Sb substituting for W in WMoSe2Te2 [P3m1] (1 in 4) was studied in DFT (PBE), where its calculated ε(lowest unoccupied) − ε(highest occupied) equals 0.000 eV.
Within DFT (PBEsol), a substitutional bismuth dopant in diamond cubic Si [Fd-3m] (1 in every 32 substituted) is found to have a calculated ε(lowest unoccupied) − ε(highest occupied) of 0.000 eV.
A phosphorus substitutional on sulfur in SnS2 [I4_1/amd] (1 in every 16 substituted) was studied in HSE06 hybrid DFT, where its calculated ε(lowest unoccupied) − ε(highest occupied) equals 0.499 eV, its total spin magnetic moment of the cell equals 1 Bohr magnetons and its maximum site-projected spin moment equals 0.311 Bohr magnetons.
Within DFT (PBEsol), an indium substitutional on tungsten in a sheet of WTe2 (In doping level: 25%) is found to have a calculated ε(lowest unoccupied) − ε(highest occupied) of 0.000 eV.